tetragonal scheelite BiVO4 in I41/a was studied in HSE06, where its theoretical least direct gap equals 3.33 eV.